First-principles data

Compound  Space group  Method  Calculated band gap [eV]
Hf$_{2}$TlC  P6$_{3}$/mmc  HSE  0.00